Computed values

Compound	Case	Functional	Remark	Ground-state IAO charge of Mo [e]
a-HfO2 on monolayer MoS2	Mo atom (bonded to 5 S at 2.38 to 2.39 Å and 1 Cl at 2.45 Å; bonded to the added Cl; 3.1 Å into the monolayer MoS2 from the other interface) at Cl on S's site with added H (charge +2; 0.6 Å into the monolayer MoS2 from the interface) in a stack	HSE06 on HSE06+D3(BJ) geometries	one small model of the interface	0.44